Calculated properties

Within r2SCAN+U, Cs$_{2}$KMn$_{3}$F$_{12}$ (C2/c, No. 15) is found to have a bulk modulus of 32 GPa.
Within r2SCAN, YPd2Al2 (P4/nmm) is found to have a bulk modulus of 115 GPa.
Within r2SCAN, Mg$_{3}$Ru$_{2}$PdSn$_{3}$ (P-62m, No. 189) is found to have a bulk modulus of 113 GPa.
Within r2SCAN, Mg2Pt9Bi (P4/mmm) is found to have a bulk modulus of 199 GPa.
Within r2SCAN, CaLaPt$_{2}$P$_{2}$ (P-3m1, No. 164) is found to have a bulk modulus of 108 GPa.
Within r2SCAN+U, Ca6Co3RhO12 (P-1) is found to have a bulk modulus of 133 GPa.
Zr$_{6}$Al$_{2}$P (P-62m, No. 189) was studied in r2SCAN, where its bulk modulus equals 119 GPa.
Within r2SCAN, HoPtSi (Pnma, No. 62) is found to have a bulk modulus of 145 GPa.
SrZn2AlSn (I4mm) was studied in r2SCAN, where its bulk modulus equals 55 GPa.
Within r2SCAN, Ca$_{8}$In$_{2}$Ga (C2/m, No. 12) is found to have a bulk modulus of 28 GPa.
Y$_{5}$Bi$_{4}$As (I4/mmm, No. 139) was studied in r2SCAN+rVV10, where its bulk modulus equals 63 GPa.
CuMg$_{30}$MnO$_{32}$ (P4/mmm, No. 123) was studied in r2SCAN+U, where its bulk modulus equals 167 GPa.
Pd$_{5}$AlSi (P4/mmm, No. 123) was studied in r2SCAN, where its bulk modulus equals 181 GPa.
Mg$_{5}$Ag$_{5}$Zn$_{2}$ (R-3m, No. 166) was studied in r2SCAN, where its bulk modulus equals 70 GPa.
LaYInAl (F-43m, No. 216) was studied in r2SCAN, where its bulk modulus equals 57 GPa.
Within r2SCAN, CaRhAsO$_{6}$ (P-31c, No. 163) is found to have a bulk modulus of 122 GPa.
Within r2SCAN, Ag$_{2}$ZnBi (P4/mmm, No. 123) is found to have a bulk modulus of 75 GPa.
SrAuZnSi$_{2}$ (I-4m2, No. 119) was studied in r2SCAN, where its bulk modulus equals 86 GPa.
K$_{2}$As$_{3}$ (Fmmm, No. 69) was studied in r2SCAN+rVV10, where its bulk modulus equals 18 GPa.
SrMg$_{3}$TiN$_{4}$ (Cm, No. 8) was studied in r2SCAN, where its bulk modulus equals 114 GPa.
Ba5SbP2 (I4/mcm) was studied in r2SCAN+rVV10, where its bulk modulus equals 30 GPa.
Within r2SCAN+rVV10, WMoTe$_{2}$S$_{2}$ (P-6m2, No. 187) is found to have a bulk modulus of 50 GPa.
Within r2SCAN, ZrMnSi$_{2}$ (Pbam, No. 55) is found to have a bulk modulus of 137 GPa.
Within r2SCAN+U+rVV10, CrCl$_{3}$·6H$_{2}$O (C2/c, No. 15) is found to have a bulk modulus of 23 GPa.